When HfZrMoPt (space group P4mm) is calculated with DFT-r2SCAN, the volume per atom is 18.2 Å³ per atom. We ran DFT-r2SCAN on Zr4Al11Ge (space group Pmmm) and found that its volume per atom is 17.2 Å³ per atom. When Ba6Pd2I3Cl (space group C2/m) is calculated with r2SCAN+rVV10, the volume per atom is 39.3 Å³ per atom. We ran DFT-r2SCAN on Sc4MgRuGa2 (space group R-3m) and found that its volume per atom is 18.8 Å³ per atom. When CuScSn2Se5 (space group Cmc21) is calculated with r2SCAN+rVV10, the volume per atom is 24.4 Å³ per atom. When FrKNaSb (space group P-3m1) is calculated with r2SCAN+rVV10, the volume per atom is 42.1 Å³ per atom. When Na2Ce2NpS6 (space group C2/m) is calculated with r2SCAN+rVV10, the volume per atom is 25.9 Å³ per atom. We ran DFT-r2SCAN on Pd4Pt3Zn (space group C2/m) and found that its volume per atom is 14.9 Å³ per atom. When CeInTe2 (space group R-3m) is calculated with r2SCAN+rVV10, the volume per atom is 35.8 Å³ per atom. We ran DFT-r2SCAN on ZrTa2 (space group P63/mmc) and found that its volume per atom is 20.0 Å³ per atom. We ran r2SCAN+rVV10 on CsLiGeP2 (space group C2/m) and found that its volume per atom is 25.4 Å³ per atom. When Fe3PdAs4 (space group Pm) is calculated with DFT-r2SCAN, the volume per atom is 15.0 Å³ per atom. We ran DFT-r2SCAN on BaCu2AlS4 (space group I222) and found that its volume per atom is 22.2 Å³ per atom. When Rb2CeNpO6 (space group Fm-3m) is calculated with r2SCAN+U, the volume per atom is 16.3 Å³ per atom. We ran DFT-r2SCAN on ZnTiSiO5 (space group Cc) and found that its volume per atom is 11.7 Å³ per atom. When Ca4Th3UN8 (space group R-3m) is calculated with DFT-r2SCAN, the volume per atom is 16.3 Å³ per atom. When ordered Ta0.5Nb0.5Mo3 (space group P4/mmm) is calculated with DFT-r2SCAN, the volume per atom is 16.1 Å³ per atom. When Ba2Ni4Ga3Sn (space group P-4m2) is calculated with DFT-r2SCAN, the volume per atom is 19.9 Å³ per atom. We ran DFT-r2SCAN on SrMgAg (space group P-62m) and found that its volume per atom is 28.0 Å³ per atom. When Li2CuTaSe4 (space group P-42m) is calculated with r2SCAN+rVV10, the volume per atom is 26.6 Å³ per atom. We ran DFT-r2SCAN on TlZnInF6 (space group Imma) and found that its volume per atom is 17.3 Å³ per atom. We ran DFT-r2SCAN on SrIn4 (space group I4/mmm) and found that its volume per atom is 29.2 Å³ per atom. When ZnNbO3F (space group C2/m) is calculated with DFT-r2SCAN, the volume per atom is 13.4 Å³ per atom. When KMoOCl4 (space group P21/c) is calculated with r2SCAN+U+rVV10, the volume per atom is 24.1 Å³ per atom. We ran DFT-r2SCAN on AgAu9Sn2 (space group P-1) and found that its volume per atom is 20.5 Å³ per atom. We ran DFT-r2SCAN on Ra2YRuO6 (space group Fm-3m) and found that its volume per atom is 15.0 Å³ per atom. When Ag2InAl2 (space group P4/mbm) is calculated with DFT-r2SCAN, the volume per atom is 18.9 Å³ per atom. We ran r2SCAN+U on Cu3Co3Te2O12 (space group I213) and found that its volume per atom is 11.0 Å³ per atom. When HfZr2NiPd3As4 (space group Pm) is calculated with DFT-r2SCAN, the volume per atom is 17.7 Å³ per atom. We ran DFT-r2SCAN on Y2Cu2Sn3 (space group Cmcm) and found that its volume per atom is 21.9 Å³ per atom. We ran r2SCAN+rVV10 on C15H5NO9Ru3S (space group P-1) and found that its volume per atom is 14.2 Å³ per atom. When CsBaPO4 (space group P21/m) is calculated with DFT-r2SCAN, the volume per atom is 20.4 Å³ per atom.